DFT results

[PBEsol on r2SCAN geometries] Y on Ta's site in amorphous Ta36Si14N50, mean over sites (remark: not checked against measurements; a learned potential made the glass; only 1 site gave a value): substitution energy (against bulk Y and bulk Ta) = -0.26 eV
[BEEF-vdW on rescaled rev-vdW-DF2 geometries] Pt(111) slab with a single In-for-Pt substitution at 4.6 Å depth (remark: the same calculation in rev-vdW-DF2 missed its lab check on pure metals): substitution energy (In taken from gaseous InH3 minus 3/2 H2, Pt returned to solid Pt) = -3.42 eV
[r2SCAN+rVV10 on rescaled rev-vdW-DF2 geometries] B substituting for one Ru atom 3.9 Å beneath the stepped Ru(10-15) surface (remark: the same calculation in rev-vdW-DF2 missed its lab check on pure metals): substitution energy (B taken from gaseous BH3 minus 3/2 H2, Ru returned to solid Ru) = 1.00 eV
[RPBE on rescaled rev-vdW-DF2 geometries] Ta_Al in CoAl(110) (Al/Co-terminated, site depth 2.1 Å) (remark: the same calculation in rev-vdW-DF2 missed its lab check on pure metals): substitution energy (Ta taken from solid Ta, Al returned to solid Al) = 0.24 eV, segregation energy (from the like site 4.1 Å deep, negative if this site is favored) = -0.39 eV
[PBEsol on r2SCAN geometries] substitutional tungsten on an titanium site in a-TiSi, site-averaged (remark: not checked against measurements; a learned potential made the glass): substitution energy (against bulk W and bulk Ti) = 1.20 eV
[r2SCAN+rVV10 on rescaled rev-vdW-DF2 geometries] Ti in place of one W atom 1.2 Å below the Si-terminated tetragonal WSi2(112) surface (remark: the same calculation in rev-vdW-DF2 missed its lab check on pure metals): substitution energy (Ti taken from solid Ti, W returned to solid W) = -0.61 eV, segregation energy (from the like site 5.1 Å deep, negative if this site is favored) = -0.38 eV
[r2SCAN] Y on Ta's site in amorphous Ta4N5, mean over sites (remark: not checked against measurements; a learned potential made the glass): substitution energy (against bulk Y and bulk Ta) = -0.95 eV
[rev-vdW-DF2] Ga substituting for one Mo atom 0.7 Å beneath the stepped Mo(321) surface (remark: this method missed its lab check on pure metals): substitution energy (Ga taken from gaseous GaH3 minus 3/2 H2, Mo returned to solid Mo) = -2.74 eV, segregation energy (from the like site 4.0 Å deep, negative if this site is favored) = -1.22 eV
[rev-vdW-DF2] Hf_Pd in the outermost atomic layer of Pd(111) (remark: this method missed its lab check on pure metals): substitution energy (Hf taken from solid Hf, Pd returned to solid Pd) = -3.59 eV, segregation energy (from the like site 4.5 Å deep, negative if this site is favored) = 0.62 eV
[r2SCAN+rVV10 on rescaled rev-vdW-DF2 geometries] one O-for-Si substitution 3.0 Å deep in NiSi2(111) with Si termination, off-site relaxation of O (remark: the same calculation in rev-vdW-DF2 missed its lab check on pure metals): substitution energy (O taken from gaseous H2O minus H2, Si returned to solid Si) = 1.72 eV, segregation energy (from the like site 4.6 Å deep, negative if this site is favored) = -0.01 eV
[r2SCAN] substitutional rhodium on an tantalum site in a-Ru37Ta37N26, site-averaged (remark: not checked against measurements; a learned potential made the glass; only 2 sites gave a value): substitution energy (against bulk Rh and bulk Ta) = 1.70 eV
[RPBE on rescaled rev-vdW-DF2 geometries] Zn_W in the outermost atomic layer of W(100) (remark: the same calculation in rev-vdW-DF2 missed its lab check on pure metals; a whole plane shifted sideways, so it may depend on the slab's size): substitution energy (Zn taken from solid Zn, W returned to solid W) = -0.90 eV, segregation energy (from the like site 4.6 Å deep, negative if this site is favored) = -2.35 eV
[rev-vdW-DF2] Rh(111) slab with a single F-for-Rh substitution at 4.3 Å depth (remark: this method missed its lab check on pure metals): substitution energy (F taken from gaseous HF minus ½ H2, Rh returned to solid Rh) = 3.85 eV
[RPBE on rescaled rev-vdW-DF2 geometries] one sulfur atom incorporated on the niobium sublattice of NbSi2 at 4.1 Å below the silicon-terminated (10-12) face, off-site relaxation of S (remark: the same calculation in rev-vdW-DF2 missed its lab check on pure metals): substitution energy (S taken from gaseous H2S minus H2, Nb returned to solid Nb) = 4.44 eV
[BEEF-vdW on rescaled rev-vdW-DF2 geometries] W_Al in Al3Sc(111) (Al/Sc-terminated, site depth 2.5 Å) (remark: the same calculation in rev-vdW-DF2 missed its lab check on pure metals): substitution energy (W taken from solid W, Al returned to solid Al) = 1.39 eV, segregation energy (from the like site 4.9 Å deep, negative if this site is favored) = -0.09 eV
[RPBE on rescaled rev-vdW-DF2 geometries] H in place of one Ir atom 2.2 Å below the Ir(111) surface, H sits at the side of the vacancy, whose formation is included (remark: the same calculation in rev-vdW-DF2 missed its lab check on pure metals): substitution energy (H taken from gaseous ½ H2, Ir returned to solid Ir) = 1.30 eV, segregation energy (from the like site 4.4 Å deep, negative if this site is favored) = -0.71 eV
[RPBE on rescaled rev-vdW-DF2 geometries] Cu(110) slab with a single In-for-Cu substitution at 1.2 Å depth (remark: the same calculation in rev-vdW-DF2 missed its lab check on pure metals): substitution energy (In taken from gaseous InH3 minus 3/2 H2, Cu returned to solid Cu) = -1.74 eV, segregation energy (from the like site 3.7 Å deep, negative if this site is favored) = -0.41 eV
[r2SCAN] substitutional aluminum on an ruthenium site in a-Ru46W28N26, site-averaged (remark: not checked against measurements; a learned potential made the glass; only 2 sites gave a value): substitution energy (against bulk Al and bulk Ru) = -1.26 eV
[rev-vdW-DF2] Ti(0001) slab with a single C-for-Ti substitution at 4.5 Å depth, off-site relaxation of C (remark: this method missed its lab check on pure metals; magnetic, but relaxed without spin; metastable, as a structure with a displaced host atom lies over 1 eV lower): substitution energy (C taken from gaseous CH4 minus 2 H2, Ti returned to solid Ti) = 2.23 eV
[r2SCAN+rVV10 on rescaled rev-vdW-DF2 geometries] single Ni-for-Al substitution 4.2 Å deep in the Al/Ni-terminated NiAl(110) slab (remark: the same calculation in rev-vdW-DF2 missed its lab check on pure metals): substitution energy (Ni taken from ferromagnetic solid Ni, Al returned to solid Al) = 1.28 eV
[BEEF-vdW on rescaled rev-vdW-DF2 geometries] Zn_Al in CuAl2(001) (θ phase, Al termination, depth 4.7 Å) (remark: the same calculation in rev-vdW-DF2 missed its lab check on pure metals): substitution energy (Zn taken from solid Zn, Al returned to solid Al) = 0.24 eV
[rev-vdW-DF2] Ag in place of one Pt atom 1.0 Å below the Si-terminated PtSi(011) surface, axes b < a < c, Ag relaxes off the site (remark: this method missed its lab check on pure metals): substitution energy (Ag taken from solid Ag, Pt returned to solid Pt) = 1.71 eV, segregation energy (from the like site 4.0 Å deep, negative if this site is favored) = -0.36 eV
[r2SCAN+rVV10 on rescaled rev-vdW-DF2 geometries] one gallium atom incorporated on the ruthenium sublattice of RuAl at 4.3 Å below the aluminum-terminated (100) face (remark: the same calculation in rev-vdW-DF2 missed its lab check on pure metals): substitution energy (Ga taken from gaseous GaH3 minus 3/2 H2, Ru returned to solid Ru) = -1.27 eV
[RPBE on r2SCAN geometries] substitutional zinc on an tantalum site in a-Ta36Si14N50, site-averaged (remark: not checked against measurements; a learned potential made the glass; only 1 site gave a value): substitution energy (against bulk Zn and bulk Ta) = 1.47 eV
[RPBE on rescaled rev-vdW-DF2 geometries] one O-for-Al substitution 1.1 Å deep in Al3Ta(110) with Al termination, off-site relaxation of O (remark: the same calculation in rev-vdW-DF2 missed its lab check on pure metals; metastable, as a structure with a displaced host atom lies lower): substitution energy (O taken from gaseous H2O minus H2, Al returned to solid Al) = 1.35 eV, segregation energy (from the like site 4.0 Å deep, negative if this site is favored) = -1.02 eV
[BEEF-vdW on rescaled rev-vdW-DF2 geometries] Al_Sc defect in the topmost plane of the Sc-terminated (010) surface of ScSi, axes c < a < b (remark: the same calculation in rev-vdW-DF2 missed its lab check on pure metals): substitution energy (Al taken from solid Al, Sc returned to solid Sc) = 1.95 eV
[r2SCAN] Re on W's site in amorphous WN, mean over sites (remark: not checked against measurements; a learned potential made the glass): substitution energy (against bulk Re and bulk W) = 0.80 eV
[RPBE on rescaled rev-vdW-DF2 geometries] one P-for-Si substitution 1.9 Å deep in TaSi2(10-12) with Si termination (remark: the same calculation in rev-vdW-DF2 missed its lab check on pure metals): substitution energy (P taken from gaseous PH3 minus 3/2 H2, Si returned to solid Si) = -0.11 eV, segregation energy (from the like site 4.2 Å deep, negative if this site is favored) = -0.22 eV
[RPBE on rescaled rev-vdW-DF2 geometries] Al(111) slab with a single O-for-Al substitution at 2.4 Å depth, off-site relaxation of O (remark: the same calculation in rev-vdW-DF2 missed its lab check on pure metals; metastable, as the impurity lies lower away from the site): substitution energy (O taken from gaseous H2O minus H2, Al returned to solid Al) = -0.28 eV, segregation energy (from the like site 4.7 Å deep, negative if this site is favored) = -0.14 eV
[BEEF-vdW on rescaled rev-vdW-DF2 geometries] Zn_Si in CoSi(100) (Co/Si-terminated, site depth 4.4 Å) (remark: the same calculation in rev-vdW-DF2 missed its lab check on pure metals; the clean slab may be magnetic): substitution energy (Zn taken from solid Zn, Si returned to solid Si) = 1.25 eV
[RPBE on rescaled rev-vdW-DF2 geometries] substitutional Ge on the Rh site 0.8 Å below the Si-terminated (011) surface of MnP-type RhSi, cell edges b₀ < a₀ < c₀, Ge sits off the site in the optimized structure (remark: the same calculation in rev-vdW-DF2 missed its lab check on pure metals; metastable, as the impurity lies lower away from the site): substitution energy (Ge taken from solid Ge, Rh returned to solid Rh) = 1.90 eV
[BEEF-vdW on rescaled rev-vdW-DF2 geometries] RuSi(110) (CsCl prototype, Ru/Si termination) with Zn on one Si site 2.1 Å deep (remark: the same calculation in rev-vdW-DF2 missed its lab check on pure metals): substitution energy (Zn taken from solid Zn, Si returned to solid Si) = 1.01 eV, segregation energy (from the like site 4.2 Å deep, negative if this site is favored) = 0.27 eV